Calculated properties

Crystal, System, Functional, Remark, Result
vacant Ga site near the interface of an amorphous Al₂O₃ overlayer on amorphous InGaZnO₄, "in the amorphous InGaZnO₄, 0.4 Å away from interface 1", HSE06, one site in one model; the glass itself may hold the carrier; the defect moves or rebonds away from this site; includes a wider rearrangement of the stack; this method missed its lab check, transition level above valence band of amorphous InGaZnO4 (+3/+1) 0.66 eV
O vacancy–NH complex near the amorphous SiO₂/amorphous InGaZnO₄ interface (model 2), "in the amorphous InGaZnO₄, 3.2 Å away from interface 1", HSE06, one site in one model; a metastable level; the passivant doesn't stay bonded at the defect; includes a wider rearrangement of the stack; this method missed its lab check, transition level above valence band of amorphous InGaZnO4 (+2/+1) 1.28 eV